We ran DFT (PBEsol) on Ca2MgC3N6 [C2/m] and found that its average nearest-neighbor distance around Ca (CN = 6) is 2.431 Å and its average nearest-neighbor distance around Mg (CN = 6) is 2.223 Å.